First-principles data

Task: estimate the r2SCAN result for LuAu₂ (space group I4/mmm) (r2SCAN-relaxed structure).
Answer: ρ₀λ product along a (constant mean free path approximation) 16.4 ×10⁻¹⁶ Ω m², ρ₀λ product along c (constant mean free path approximation) 13.9 ×10⁻¹⁶ Ω m² and resistivity scaling figure of merit ρλ (constant-λ approximation, from orientation-averaged σ) 15.5 ×10⁻¹⁶ Ω m²

Q: What does PBEsol give for LaAl (space group Cmcm) (structure relaxed with r2SCAN, axes chosen so that a > b > c)?
A: The ρ₀λ product along a (constant mean free path approximation) is 50.1 ×10⁻¹⁶ Ω m², the b-axis ρ₀λ figure of merit in the constant-mean-free-path approximation is 34.5 ×10⁻¹⁶ Ω m², the ρ₀λ product along c (constant mean free path approximation) is 24.2 ×10⁻¹⁶ Ω m² and the resistivity scaling figure of merit ρλ (constant-λ approximation, from orientation-averaged σ) is 33.2 ×10⁻¹⁶ Ω m².

Q: What does HSE06 give for Heusler Cu2ZrAl (space group Fm-3m) (r2SCAN structure)?
A: The ρλ at constant λ is 12.5 ×10⁻¹⁶ Ω m².

Q: What does PBEsol give for low-temperature covellite (copper(II) sulfide) (relaxed using the r2SCAN functional, a the shortest axis and c the longest)?
A: The ρ₀λ product along a (constant mean free path approximation) is 15.4 ×10⁻¹⁶ Ω m², the b-axis ρ₀λ figure of merit in the constant-mean-free-path approximation is 15.7 ×10⁻¹⁶ Ω m², the ρ₀λ product along c (constant mean free path approximation) is 124 ×10⁻¹⁶ Ω m² and the resistivity scaling figure of merit ρλ (constant-λ approximation, from orientation-averaged σ) is 22.0 ×10⁻¹⁶ Ω m².

Q: What does PBEsol give for Zr2Ga3 (space group Fdd2) (r2SCAN structure, axes c < a < b)?
A: The ρ₀λ product along a (constant mean free path approximation) is 23.3 ×10⁻¹⁶ Ω m², the b-axis ρ₀λ figure of merit in the constant-mean-free-path approximation is 27.2 ×10⁻¹⁶ Ω m², the ρ₀λ product along c (constant mean free path approximation) is 13.6 ×10⁻¹⁶ Ω m² and the resistivity scaling figure of merit ρλ (constant-λ approximation, from orientation-averaged σ) is 19.5 ×10⁻¹⁶ Ω m².

Task: estimate the HSE06 result for ZrBe₅ (space group P6/mmm) (r2SCAN-relaxed structure).
Answer: ρ₀λ product along a (constant mean free path approximation) 18.6 ×10⁻¹⁶ Ω m², ρ₀λ product along c (constant mean free path approximation) 21.5 ×10⁻¹⁶ Ω m² and resistivity scaling figure of merit ρλ (constant-λ approximation, from orientation-averaged σ) 19.5 ×10⁻¹⁶ Ω m²

Task: estimate the HSE06 result for Hf2CuSi4 (space group Cmcm) (r2SCAN structure, axes c < a < b).
Answer: ρ₀λ product along a (constant mean free path approximation) 16.1 ×10⁻¹⁶ Ω m², b-axis ρ₀λ figure of merit in the constant-mean-free-path approximation 52.3 ×10⁻¹⁶ Ω m², ρ₀λ product along c (constant mean free path approximation) 20.4 ×10⁻¹⁶ Ω m² and resistivity scaling figure of merit ρλ (constant-λ approximation, from orientation-averaged σ) 23.1 ×10⁻¹⁶ Ω m²

Q: What does r2SCAN + spin-orbit coupling give for La₃Pt₂ (space group R3̄) (r2SCAN-relaxed structure)?
A: The ρ₀λ product along a (constant mean free path approximation) is 37.9 ×10⁻¹⁶ Ω m², the ρ₀λ product along c (constant mean free path approximation) is 32.7 ×10⁻¹⁶ Ω m² and the resistivity scaling figure of merit ρλ (constant-λ approximation, from orientation-averaged σ) is 36.0 ×10⁻¹⁶ Ω m².

Task: estimate the TASK result for L12 VIr₃ (remark: not checked against measurements).
Answer: ρλ at constant λ 10.7 ×10⁻¹⁶ Ω m²

Q: What does PBEsol give for MgGa (space group I4₁/a) (r2SCAN-relaxed structure)?
A: The ρ₀λ product along a (constant mean free path approximation) is 13.4 ×10⁻¹⁶ Ω m², the ρ₀λ product along c (constant mean free path approximation) is 22.4 ×10⁻¹⁶ Ω m² and the resistivity scaling figure of merit ρλ (constant-λ approximation, from orientation-averaged σ) is 15.4 ×10⁻¹⁶ Ω m².

Q: What does PBEsol give for CaPt2Ge2 (space group P4/nmm) (remark: not checked against measurements; the lattice has imaginary phonons at 295 K in one or more functionals)?
A: The ρ₀λ product along a (constant mean free path approximation) is 9.24 ×10⁻¹⁶ Ω m², the ρ₀λ product along c (constant mean free path approximation) is 75.9 ×10⁻¹⁶ Ω m² and the direction-averaged ρ₀λ product (constant mean free path approximation) is 13.1 ×10⁻¹⁶ Ω m².

Q: What does PBEsol give for LaNiAsO (space group P4/nmm) (r2SCAN-relaxed structure)?
A: The ρ₀λ product along a (constant mean free path approximation) is 11.4 ×10⁻¹⁶ Ω m², the ρ₀λ product along c (constant mean free path approximation) is 1450 ×10⁻¹⁶ Ω m² and the resistivity scaling figure of merit ρλ (constant-λ approximation, from orientation-averaged σ) is 17.0 ×10⁻¹⁶ Ω m².

Q: What does LAK give for Li₂PtGa (space group F4̄3m) (r2SCAN-relaxed structure)?
A: The ρλ at constant λ is 8.59 ×10⁻¹⁶ Ω m².

Q: What does r2SCAN + spin-orbit coupling give for LuAu3 (space group Pmmn) (r2SCAN structure, axes a < c < b)?
A: The ρ₀λ product along a (constant mean free path approximation) is 13.3 ×10⁻¹⁶ Ω m², the b-axis ρ₀λ figure of merit in the constant-mean-free-path approximation is 12.8 ×10⁻¹⁶ Ω m², the ρ₀λ product along c (constant mean free path approximation) is 19.1 ×10⁻¹⁶ Ω m² and the resistivity scaling figure of merit ρλ (constant-λ approximation, from orientation-averaged σ) is 14.6 ×10⁻¹⁶ Ω m².

Task: estimate the r2SCAN result for Zr₅NiSb₃ (space group P6₃/mcm) (r2SCAN-relaxed structure).
Answer: ρ₀λ product along a (constant mean free path approximation) 33.6 ×10⁻¹⁶ Ω m², ρ₀λ product along c (constant mean free path approximation) 9.35 ×10⁻¹⁶ Ω m² and resistivity scaling figure of merit ρλ (constant-λ approximation, from orientation-averaged σ) 18.0 ×10⁻¹⁶ Ω m²

Task: estimate the r2SCAN + spin-orbit coupling result for A15 Nb₃Rh (r2SCAN-relaxed structure).
Answer: ρλ at constant λ 14.9 ×10⁻¹⁶ Ω m²